Simulation summary

compound	system	theory	energy of the second-lowest electron configuration found relative to the lowest at r = 3 Å [eV]
isolated neutral Kr–Tc atom pair	most stable electronic state found	scalar-relativistic r2SCAN	0.13